DFT results

Formula & Symmetry & Method & Result \\
\hline
Ta$_6$NbIr & Cmmm, No. 65 & r²SCAN & lightness (L*) 82; color coordinate a* 0.00; CIELAB b* 3; colour coordinate C* (CIELAB) 3 \\
Rb2Ti(BO3)2 & R-3m & r²SCAN & E(VB) − E(VB−1) 0.44 eV \\
Y$_2$Ru$_3$Ge$_5$ & Ibam, No. 72 & r²SCAN & principal EFG component V$_{zz}$ at the Y site 3.46 ×10²¹ V/m²; (V$_{xx}$ − V$_{yy}$)/V$_{zz}$ at the Y site 0.27 \\
CuHgSBr & Pbam, No. 55 & r²SCAN & electron occupation of the 4p subshell per bromine atom 5.7; barycentre of the filled part of the Br 4p band referenced to the valence band edge E$_v$ -3.18 eV \\